Relaxed structures from a DFT study of Bi on Ge's site next to N on Ge's site in Ge (Fd-3m); at the measured lattice

They can include metastable forms, forms that only their symmetry keeps from distorting, and reference structures, such as a clean host or a free molecule. Many lattices were held, and may come from another functional. Learned potentials proposed many of the starting structures, and made any amorphous part.

A supercell with the defect (1 Bi, 62 Ge and 1 N atoms), relaxed in r2SCAN:
64
Lattice="-11.3141 0.0001 0 -0.0001 11.3155 0 0 0 -11.3156" pbc="T T T"
Ge -4.87 0.71 -10.718
Ge -2.1 3.433 -10.725
Ge -7.769 3.535 -10.633
Ge -10.594 6.333 -10.594
Ge -4.926 6.356 -10.627
Ge -7.724 9.171 -10.586
Ge -10.493 0.695 -10.49
Ge -2.108 9.117 -10.53
Ge -3.512 4.902 -9.255
Ge -6.331 2.115 -9.25
Ge -0.685 2.109 -9.201
Ge -9.179 4.921 -9.184
Ge -6.314 7.759 -9.173
Ge -3.527 10.603 -9.218
Ge -0.673 7.734 -9.149
Ge -9.121 10.557 -9.136
Ge -2.139 0.718 -7.797
Ge -10.623 3.526 -7.77
Ge -4.971 3.56 -7.822
Ge -2.129 6.344 -7.759
Ge -7.786 6.373 -7.787
Ge -4.926 9.212 -7.771
Ge -7.762 0.709 -7.745
Ge -10.593 9.178 -7.747
Ge -3.562 2.16 -6.409
Ge -0.709 4.941 -6.357
Ge -6.385 4.962 -6.377
Ge -6.337 10.609 -6.357
Ge -0.722 10.611 -6.386
Ge -9.263 2.099 -6.315
Ge -9.179 7.77 -6.334
Ge -3.512 7.841 -6.316
Ge -4.974 0.773 -4.974
Ge -7.83 3.551 -4.966
Ge -2.168 3.557 -4.971
Ge -4.971 6.408 -4.975
Ge -10.623 6.353 -4.942
Ge -7.768 9.219 -4.949
Ge -10.743 0.673 -4.849
Ge -2.101 9.31 -4.848
Ge -6.414 2.151 -3.566
Ge -3.563 4.996 -3.574
Ge -9.263 4.901 -3.513
Ge -6.33 7.836 -3.529
Ge -0.685 7.786 -3.525
Ge -9.208 10.592 -3.529
Ge -3.457 10.951 -3.456
Ge -1.049 2.014 -3.428
N -2.598 1.134 -2.546
Ge -4.974 3.559 -2.188
Ge -7.801 0.715 -2.128
Ge -10.743 3.434 -2.088
Ge -7.762 6.33 -2.125
Ge -2.139 6.383 -2.132
Ge -10.492 9.073 -2.111
Ge -4.869 9.304 -2.125
Ge -3.458 2.044 -1.048
Bi -0.833 10.807 -0.91
Ge -9.208 2.115 -0.69
Ge -6.337 4.942 -0.708
Ge -0.722 4.971 -0.71
Ge -9.119 7.72 -0.656
Ge -3.527 7.805 -0.701
Ge -6.373 10.616 -0.715

A supercell with the defect (1 Bi, 62 Ge and 1 N atoms), relaxed in HSE06:
64
Lattice="-11.3141 0.0001 0 -0.0001 11.3155 0 0 0 -11.3156" pbc="T T T"
Ge -4.868 0.71 -10.719
Ge -2.105 3.429 -10.731
Ge -7.772 3.537 -10.633
Ge -10.596 6.334 -10.592
Ge -4.929 6.358 -10.628
Ge -7.727 9.171 -10.586
Ge -10.492 0.695 -10.49
Ge -2.108 9.122 -10.536
Ge -6.332 2.115 -9.254
Ge -3.514 4.901 -9.26
Ge -0.688 2.11 -9.204
Ge -9.179 4.925 -9.184
Ge -0.678 7.737 -9.151
Ge -6.315 7.761 -9.175
Ge -3.525 10.607 -9.217
Ge -9.121 10.557 -9.132
Ge -2.132 0.715 -7.792
Ge -10.624 3.529 -7.773
Ge -4.969 3.556 -7.823
Ge -2.133 6.346 -7.761
Ge -7.781 6.369 -7.783
Ge -4.929 9.213 -7.772
Ge -7.765 0.713 -7.744
Ge -10.596 9.177 -7.749
Ge -3.557 2.159 -6.411
Ge -0.711 4.942 -6.358
Ge -6.378 4.958 -6.372
Ge -6.339 10.612 -6.358
Ge -0.717 10.609 -6.38
Ge -9.267 2.102 -6.314
Ge -9.178 7.77 -6.338
Ge -3.514 7.845 -6.315
Ge -4.973 0.776 -4.974
Ge -7.833 3.55 -4.964
Ge -2.166 3.554 -4.968
Ge -4.969 6.408 -4.97
Ge -7.772 9.219 -4.951
Ge -10.625 6.357 -4.945
Ge -10.745 0.676 -4.843
Ge -2.105 9.316 -4.843
Ge -6.416 2.151 -3.565
Ge -3.557 4.998 -3.572
Ge -9.268 4.9 -3.516
Ge -6.331 7.839 -3.529
Ge -0.688 7.789 -3.525
Ge -9.205 10.596 -3.528
Ge -1.059 2.005 -3.42
Ge -3.457 10.961 -3.45
N -2.599 1.131 -2.544
Ge -4.973 3.559 -2.19
Ge -7.795 0.711 -2.125
Ge -10.745 3.428 -2.092
Ge -7.764 6.329 -2.128
Ge -2.132 6.379 -2.129
Ge -10.49 9.073 -2.111
Ge -4.867 9.305 -2.125
Ge -3.458 2.037 -1.058
Bi -0.821 10.804 -0.906
Ge -9.206 2.114 -0.694
Ge -6.339 4.943 -0.711
Ge -0.717 4.965 -0.709
Ge -9.12 7.717 -0.655
Ge -3.525 7.803 -0.705
Ge -6.369 10.613 -0.712

A supercell with the defect (1 Bi, 62 Ge and 1 N atoms), relaxed in PBEsol:
64
Lattice="-11.3141 0.0001 0 -0.0001 11.3155 0 0 0 -11.3156" pbc="T T T"
Ge -4.876 0.72 -10.714
Ge -2.105 3.427 -10.725
Ge -7.77 3.544 -10.636
Ge -10.601 6.337 -10.595
Ge -4.923 6.357 -10.629
Ge -2.109 9.145 -10.557
Ge -7.714 9.17 -10.585
Ge -10.488 0.699 -10.481
Ge -3.514 4.899 -9.26
Ge -6.34 2.119 -9.25
Ge -0.685 2.111 -9.198
Ge -9.182 4.927 -9.186
Ge -0.684 7.749 -9.164
Ge -6.306 7.757 -9.171
Ge -3.529 10.611 -9.222
Ge -9.115 10.55 -9.133
Ge -2.138 0.716 -7.794
Ge -10.621 3.53 -7.77
Ge -4.972 3.558 -7.822
Ge -7.784 6.372 -7.786
Ge -2.14 6.351 -7.766
Ge -10.6 9.179 -7.752
Ge -4.923 9.213 -7.772
Ge -7.771 0.713 -7.739
Ge -3.558 2.161 -6.41
Ge -0.71 4.947 -6.364
Ge -6.384 4.957 -6.372
Ge -6.332 10.612 -6.361
Ge -0.723 10.609 -6.384
Ge -9.272 2.099 -6.308
Ge -9.181 7.772 -6.34
Ge -3.514 7.845 -6.312
Ge -4.971 0.777 -4.97
Ge -7.833 3.547 -4.962
Ge -2.165 3.553 -4.966
Ge -4.973 6.408 -4.973
Ge -7.77 9.223 -4.958
Ge -10.622 6.354 -4.946
Ge -10.749 0.669 -4.841
Ge -2.105 9.311 -4.841
Ge -6.418 2.147 -3.561
Ge -3.559 4.998 -3.574
Ge -9.272 4.894 -3.514
Ge -6.339 7.836 -3.533
Ge -0.684 7.783 -3.527
Ge -9.205 10.593 -3.531
Ge -3.457 10.947 -3.454
Ge -1.049 2.001 -3.415
N -2.559 1.073 -2.484
Ge -4.971 3.555 -2.192
Ge -7.802 0.71 -2.123
Ge -10.749 3.426 -2.085
Ge -7.77 6.323 -2.128
Ge -2.138 6.381 -2.13
Ge -10.486 9.063 -2.115
Ge -4.875 9.299 -2.135
Ge -3.459 2.043 -1.043
Bi -0.813 10.844 -0.949
Ge -9.205 2.118 -0.69
Ge -6.332 4.946 -0.712
Ge -0.724 4.969 -0.709
Ge -3.528 7.809 -0.708
Ge -6.367 10.617 -0.716
Ge -9.113 7.717 -0.649

A supercell with the defect (1 Bi, 62 Ge and 1 N atoms), relaxed in RPBE:
64
Lattice="-11.3141 0.0001 0 -0.0001 11.3155 0 0 0 -11.3156" pbc="T T T"
Ge -4.875 0.719 -10.712
Ge -2.105 3.424 -10.723
Ge -7.77 3.544 -10.637
Ge -10.601 6.334 -10.592
Ge -4.918 6.358 -10.63
Ge -7.709 9.166 -10.581
Ge -2.095 9.155 -10.568
Ge -10.491 0.686 -10.484
Ge -6.34 2.117 -9.25
Ge -3.511 4.896 -9.261
Ge -0.684 2.107 -9.199
Ge -9.18 4.924 -9.184
Ge -6.301 7.753 -9.168
Ge -0.684 7.752 -9.166
Ge -3.524 10.61 -9.225
Ge -9.114 10.545 -9.13
Ge -2.137 0.716 -7.793
Ge -10.621 3.527 -7.771
Ge -4.973 3.558 -7.823
Ge -7.783 6.372 -7.786
Ge -2.142 6.355 -7.769
Ge -4.918 9.214 -7.773
Ge -7.772 0.717 -7.741
Ge -10.6 9.176 -7.748
Ge -3.557 2.162 -6.41
Ge -6.385 4.956 -6.371
Ge -0.709 4.952 -6.369
Ge -6.335 10.612 -6.365
Ge -0.724 10.608 -6.382
Ge -9.274 2.095 -6.306
Ge -9.179 7.77 -6.337
Ge -3.511 7.846 -6.309
Ge -4.975 0.776 -4.975
Ge -7.835 3.547 -4.962
Ge -2.161 3.559 -4.971
Ge -4.974 6.408 -4.973
Ge -7.769 9.224 -4.957
Ge -10.622 6.354 -4.944
Ge -10.747 0.67 -4.839
Ge -2.105 9.309 -4.837
Ge -6.42 2.145 -3.559
Ge -3.558 4.998 -3.574
Ge -9.275 4.891 -3.51
Ge -6.34 7.836 -3.531
Ge -0.683 7.783 -3.523
Ge -9.207 10.589 -3.527
Ge -3.466 10.938 -3.459
Ge -1.044 2.008 -3.422
N -2.573 1.089 -2.5
Ge -4.975 3.56 -2.191
Ge -7.802 0.708 -2.122
Ge -10.746 3.424 -2.086
Ge -7.771 6.325 -2.132
Ge -2.137 6.38 -2.13
Ge -10.489 9.065 -2.102
Ge -4.874 9.297 -2.134
Ge -3.467 2.047 -1.034
Bi -0.823 10.862 -0.966
Ge -9.207 2.114 -0.686
Ge -6.335 4.95 -0.711
Ge -0.724 4.967 -0.708
Ge -3.524 7.812 -0.707
Ge -6.368 10.615 -0.714
Ge -9.112 7.714 -0.644
